First-principles data

r²SCAN run on KGdP4O12 in No. 14, 155Gd nuclear gamma resonance (NGR) spectrum finished: Gd isomer shift relative to the SmPd3 source = 0.61 mm/s, gadolinium nuclear quadrupole coupling e²Qq = -4.38 mm/s, V_zz(Gd) = -9.95 ×10²¹ V/m², EFG asymmetry parameter η at the Gd site = 0.97
r2SCAN+rVV10 run on Gd2MgSe4 in Fd-3m, 155Gd Mössbauer spectrum finished: Gd isomer shift relative to the SmPd3 source = 0.50 mm/s, gadolinium nuclear quadrupole coupling e²Qq = 0.87 mm/s, V_zz(Gd) = 1.98 ×10²¹ V/m², EFG asymmetry parameter η at the Gd site = 0.01
r²SCAN run on CaGd2O4 in No. 227, 155Gd nuclear gamma resonance (NGR) spectrum finished: Gd isomer shift relative to the SmPd3 source = 0.48 mm/s, gadolinium nuclear quadrupole coupling e²Qq = -4.78 mm/s, V_zz(Gd) = -10.9 ×10²¹ V/m², EFG asymmetry parameter η at the Gd site = 0.00
r²SCAN run on CsRb2GdF6 in No. 12, 155Gd nuclear gamma resonance (NGR) spectrum finished: Gd isomer shift relative to the SmPd3 source = 0.55 mm/s, gadolinium nuclear quadrupole coupling e²Qq = -1.36 mm/s, V_zz(Gd) = -3.09 ×10²¹ V/m², EFG asymmetry parameter η at the Gd site = 0.81